formula & space group & theory & remark & result \\
\hline
NaFeSe2 & I-4m2 & HSE & not the ground state; doubtful & volume 23.4 Å³/atom \\
BaLa$_3$Pd & Pm-3m & PET-OMAD-S (machine-learned potential) & - & bulk modulus 39 GPa \\